Task: estimate the r²SCAN result for Mg2Cd2Zn2SeS5 (P1).
Answer: static relative permittivity 8.1

Task: estimate the PBEsol result for HgBeZn2S2Se2 (P2) (remark: doubtful).
Answer: static relative permittivity 11.6

Task: estimate the PBEsol result for SnCO2Cl (C2/m).
Answer: static relative permittivity 13.8

Q: What does r²SCAN give for HfGeO4 (I41/a) ((001) plane strained biaxially by -1.2%)?
A: The static relative permittivity is 15.9.

Q: What does PBEsol give for AlAsO4 (Cmmm)?
A: The static relative permittivity is 11.9.

Q: What does r²SCAN give for wolframite-type InVO4 (P2/c) (+1.5% biaxial strain in the (100) plane, other dimensions held)?
A: The static relative permittivity is 31.5.

Task: estimate the r²SCAN result for YNbO4 (I41/amd).
Answer: static relative permittivity 12.6

Q: What does r²SCAN give for Li5PS (P4/mmm) ([001] axis strained uniaxially by +1.6%)?
A: The static relative permittivity is 14.9.

Q: What does PBEsol give for Cd2SiS4 (I-42m)?
A: The static relative permittivity is 9.1.

Q: What does PBEsol give for KHI2 (I4/mcm)?
A: The static relative permittivity is 8.9.

Q: What does r²SCAN give for Bi2GeO5 (Cmc21) (+1.5% biaxial strain in the (100) plane)?
A: The static relative permittivity is 31.6.

Task: estimate the r²SCAN+D3(BJ)-ATM result for cubic BaZrO3 (Pm-3m) (under +4.5% shear between [110] and [001]).
Answer: static relative permittivity 53.9
Experimentally, unstrained BaZrO3 (cubic perovskite, Pm-3m) has a static permittivity of 43.

Q: What does BLYP give for Li2O (Fm-3m) (+3% uniaxial strain along [001])?
A: The static relative permittivity is 8.4.
Experimentally, unstrained Li2O (Fm-3m) has a static permittivity of 6 (at 7-15 GHz, before irradiation, microwave cavity perturbation).

Task: estimate the r²SCAN result for orthorhombic Bi2SiO5 (Cmc21) ([100] axis strained uniaxially by -1%).
Answer: static relative permittivity 34.7
Measurements on unstrained Bi2SiO5 (orthorhombic, Cmc21) find a static permittivity of 30.

Q: What does PBEsol give for LiN3 (R-3m)?
A: The static relative permittivity is 9.2.

Task: estimate the r²SCAN result for MgAl2O4 (Cmcm).
Answer: static relative permittivity 14.1
As measured, MgAl2O4 (spinel, Fd-3m) has a static permittivity of 8.4 (single crystal, 100 Hz to 100 kHz).